(2×1) Si(100) with H on every dimer atom, one each, etch step (*O)(*Si)(*SiH)SiH + HCl(g) → (*O)(*Si)SiHCl + *SiH2 (HCl breaking the Si-Si dimer bond; O inserted in one of its back bonds), 1.18 nm² supercell
functional: r²SCAN+rVV10
length of the new Si-Cl bond in the product: 2.06 Å
length of the new Si-H bond in the product: 1.48 Å